crystal  system  functional  remark  result
an isolated pair of neutral Mg and Al atoms  lowest electronic state found, spin-unrestricted  scalar-relativistic r2SCAN  -  net number of unpaired spins (1.4 Å apart) 3; net number of unpaired spins (1.5 Å apart) 3; net number of unpaired spins (1.6 Å apart) 3; net number of unpaired spins (1.8 Å apart) 3; net number of unpaired spins (2 Å apart) 3; net number of unpaired spins (2.2 Å apart) 1
a-In-Ga-O (cation ratio In:Ga = 1:2)  Ga atom (bonded to 5 O; 3.18 Å from the defect) at an O vacancy holding two H (charge 0; as two H on metals; the missing O was bonded to 1 In and 2 Ga; nearest metals Ga at 1.9 Å, In at 2.4 Å, In at 3.1 Å, Ga at 3.3 Å and Ga at 3.4 Å)  DFT-r2SCAN  not checked against measurements; a learned potential made the glass; includes a lasting rearrangement of the glass; with the core hole its sign may differ  initial-state Ga 1s binding-energy shift (relative to its element's mean in the defect-free film) 0.23 eV; initial-state Ga 1s binding-energy shift (relative to the same atom without the defect) 0.04 eV
bare wurtzite ZnO(10-10)  surface Zn atom (bonded to 3 O, and to Cl of the adsorbate; level with the adsorbate-free surface's top heavy atom; one of 3 alike) beside the adsorbed product of the step MoO2Cl* → MoO2* + Cl* (earlier: MoO2Cl2 dissociates at its bond to Cl), coverage 0.75 per nm²  PBEsol ΔSCF on r2SCAN+rVV10 geometries  its lab check passed, but had no case like this; the product may have lower forms  core-level Zn 2p3/2 binding-energy shift (relative to the substrate's own line) 0.59 eV
bare Mo(110) slab  reaction Mo(C6H6)2 → C12H11Mo* + H* (by C-H scission) at a full inhibitor layer of (dimethylamino)trimethylsilane (bound by SiMe3(NMe2) → SiC5H14N* + ½ H2; 2.0 per nm²), less one molecule per cell,, 1.54 nm² cell, gas at 10 Pa  transition-state theory on optB88-vdW//r2SCAN+rVV10  not checked against measurements; with estimated vibrations  Arrhenius activation energy of the reaction from the adsorbed state (250 °C) 0.14 eV; log10 of the rate constant of the reaction from the adsorbed state in s⁻¹ (250 °C) 11.7; log10 of the reverse rate constant in s⁻¹ (250 °C) 7.4
N_O in low-density a-InGaZnO<sub>4</sub> (5.53 g/cm³)  at an O site originally bonded to Ga at 1.88 Å, Zn at 1.99 Å, Ga at 2.02 Å, In at 2.31 Å  HSE06 (relaxed in HSE06)  a learned potential made the glass; not checked against measurements, and a related check on crystals missed; one site in one model  effective correlation energy U -1.15 eV
bare, unpassivated (110) RuAl  Cl atom (bonded to Al and 2 Ru of the surface; one of 2 alike) of reacted GaCl3 (split into ClGa (on Ru) and 2 × Cl (on Al and Ru)), coverage 1.00 per nm²  RPBE ΔSCF on r2SCAN+rVV10 geometries  its lab check passed, but had no case like this; other products may be lower  core-level Cl 2p3/2 binding energy (from the Fermi level, calibrated to one measured line) 198.92 eV
the reaction TaCl3* → TaCl2* + Cl* on N-terminated ε-TaN(10-11)  -  rev-vdW-DF2  this method puts whole depositions too far uphill  reaction energy (each species adsorbed separately) -0.51 eV
gaseous (SiF3)2O  name: hexafluorodisiloxane  binary-encounter-Bethe (BEB) theory on Hartree-Fock orbitals with an ωB97M-V threshold  not checked against measurements  total electron-impact ionization cross section at 15 eV 0.0198 Å²; total electron-impact ionization cross section at 20 eV 0.432 Å²; total electron-impact ionization cross section at 30 eV 3.46 Å²; total electron-impact ionization cross section at 50 eV 7.27 Å²; total electron-impact ionization cross section at 70 eV 9.07 Å²; total electron-impact ionization cross section at 100 eV 10.0 Å²